DFT results

According to r²SCAN on HSE06 geometries, F on O's site next to Si on Hf's site in HfZrO4 (Pc) (polar orthorhombic phase, Hf and Zr in alternate (001) planes, charge 0, spin 1/2, on the O site with 2 Hf and 1 Zr at a mean 2.11 Å, about C1 symmetry) (remark: this charge is never the stable one) has a total net spin on fluorine atoms of 0.04 electrons, a total net spin on hafnium atoms of 0.02 electrons, a total net spin on oxygen atoms of 0.30 electrons, a total net spin on silicon atoms of 0.59 electrons and a total net spin on zirconium atoms of 0.04 electrons.